Ni adatom on free-standing O-doped 1H-MoSe<sub>2</sub> monolayer (one upper-face Se replaced by O) by r2SCAN+rVV10 (remark: not checked against measurements; the path crosses beside the opening; a trap on the path costs more to leave) → E<sub>b</sub>(top→bottom) through the sheet, referenced to the landing site 0.95 eV, E<sub>a</sub> for penetration of the sheet from below, from the landing site 1.28 eV